Q: What does ωB97M-V/SMD//B3LYP-D4 give for the Ge-Ge bond oxidation of GeH(OH)2-GeH3 (germanium cluster model) by H2O2 with F⁻ in aqueous solution (3 further explicit waters, etchant at 1 mol/L, its parts already together, multistep oxidation) (remark: this method missed its lab check; the change with temperature is unreliable; ωB97M-V's barriers for Ge and SiGe are far above those from measured etch rates)?
A: The Gibbs energy barrier at 80 °C (largest rise from the reactants or any minimum reached first) is 138.9 kJ/mol and the log10 of the Eyring rate per bond in s⁻¹ (80 °C, 1 mol/L of preassociated etchant) is -7.7.

Task: estimate the ωB97M-V/SMD//B3LYP-D4 result for the aqueous cleavage of the Sn-O bond of Sn(CH3)2(OH)-OSn(OH)2CH3 (a cluster model of a tin-oxo resist) by HF2⁻ (3 further explicit waters, etchant at 1 mol/L, a path on which the metal first binds the new group) (remark: this method missed its lab check; the change with temperature is unreliable; the metal has fewer neighbors than in many solids, so may react far more easily than its film; the metal may hold too few waters; ωB97M-V's barriers on metals are below measured ones; forms with a further bridge, which can be much lower, were left out).
Answer: Gibbs energy barrier at 80 °C (largest rise from the reactants or any minimum reached first) 44.9 kJ/mol and log10 of the Eyring rate per bond in s⁻¹ (80 °C, 1 mol/L of etchant) 6.2

Q: What does ωB97M-V/SMD//B3LYP-D4 give for Ta–N bond cleavage in TaO(OH)2-NHTaO(OH)2 (a cluster model of an oxidized tantalum nitride surface) by H3PO4 in aqueous solution (3 further explicit waters, etchant at 1 mol/L, a path on which the metal first binds the new group) (remark: this method missed its lab check; the change with temperature is unreliable; another path, with a much lower barrier, may be taken instead; rough, as its top isn't a saddle; the metal has fewer neighbors than in many solids, so may react far more easily than its film; the metal may hold too few waters; ωB97M-V's barriers on metals are below measured ones; forms with a further bridge, which can be much lower, were left out)?
A: The Gibbs energy barrier at 80 °C (largest rise from the reactants or any minimum reached first) is 42.3 kJ/mol, the log10 of the Eyring rate per bond in s⁻¹ (80 °C, 1 mol/L of etchant) is 6.6, the Gibbs energy barrier at 160 °C (largest rise from the reactants or any minimum reached first) is 41.5 kJ/mol and the log10 of the Eyring rate per bond in s⁻¹ (160 °C, 1 mol/L of etchant) is 8.0.

Task: estimate the ωB97M-V/SMD//B3LYP-D4 result for the aqueous-phase silicon–carbon bond oxidation of Si(OSiH3)(OH)2-CH3 (a model cluster for a low-dielectric-constant organosilicate) with H2SO5 as the oxidant (3 further explicit waters, etchant at 1 mol/L, its parts already together, multistep oxidation) (remark: this method missed its lab check; the change with temperature is unreliable; probably too high, as this functional overestimates saddles with a long O-O bond).
Answer: Gibbs energy barrier at 80 °C (largest rise from the reactants or any minimum reached first) 167.5 kJ/mol, log10 of the Eyring rate per bond in s⁻¹ (80 °C, 1 mol/L of preassociated etchant) -11.9, Gibbs energy barrier at 130 °C (largest rise from the reactants or any minimum reached first) 177.1 kJ/mol and log10 of the Eyring rate per bond in s⁻¹ (130 °C, 1 mol/L of preassociated etchant) -10.0

Task: estimate the ωB97M-V/SMD//B3LYP-D4 result for the reaction of Si(OH)3–N(CH3)SiH3 (model compound for SiCN) with HF and the H3O⁺ ion that cleaves the Si–N linkage in water (3 further explicit waters, etchant at 1 mol/L, its parts already together, associative path) (remark: this method missed its lab check; the change with temperature is unreliable; ωB97M-V's Si-N barriers are far below those from measured etch rates).
Answer: Gibbs energy barrier at 80 °C (largest rise from the reactants or any minimum reached first) 22.3 kJ/mol and log10 of the Eyring rate per bond in s⁻¹ (80 °C, 1 mol/L of preassociated etchant) 9.6

Q: What does ωB97M-V/SMD//B3LYP-D4 give for Sn-O scission by H3PO4(aq) in Sn(CH3)2(OH)-OSn(OH)2CH3 (Sn-oxo resist cluster model) (3 further explicit waters, etchant at 1 mol/L, a path on which the metal first binds the new group) (remark: this method missed its lab check; the change with temperature is unreliable; rough, as its top isn't a saddle; the metal has fewer neighbors than in many solids, so may react far more easily than its film; the metal may hold too few waters; ωB97M-V's barriers on metals are below measured ones; forms with a further bridge, which can be much lower, were left out)?
A: The Gibbs energy barrier at 80 °C (largest rise from the reactants or any minimum reached first) is 32.5 kJ/mol, the log10 of the Eyring rate per bond in s⁻¹ (80 °C, 1 mol/L of etchant) is 8.1, the Gibbs energy barrier at 160 °C (largest rise from the reactants or any minimum reached first) is 33.9 kJ/mol and the log10 of the Eyring rate per bond in s⁻¹ (160 °C, 1 mol/L of etchant) is 8.9.

Q: What does ωB97M-V/SMD//B3LYP-D4 give for Si(OH)2F–OSi(OH)3 + H2O (aqueous Si–O cleavage assisted by HF, SiO2 cluster model) (3 further explicit waters, etchant at 1 mol/L, associative path) (remark: this method missed its lab check; the change with temperature is unreliable)?
A: The Gibbs energy barrier at 80 °C (largest rise from the reactants or any minimum reached first) is 74.1 kJ/mol and the log10 of the Eyring rate per bond in s⁻¹ (80 °C, 1 mol/L of etchant) is 1.9.

Task: estimate the ωB97M-V/SMD//B3LYP-D4 result for the Ge(OH)2F-GeH3 + H2O2 reaction in water (Ge–Ge bond oxidation, Ge cluster model) (3 further explicit waters, etchant at 1 mol/L, multistep oxidation) (remark: this method missed its lab check; the change with temperature is unreliable; ωB97M-V's barriers for Ge and SiGe are far above those from measured etch rates).
Answer: Gibbs energy barrier at 80 °C (largest rise from the reactants or any minimum reached first) 127.3 kJ/mol and log10 of the Eyring rate per bond in s⁻¹ (80 °C, 1 mol/L of etchant) -6.0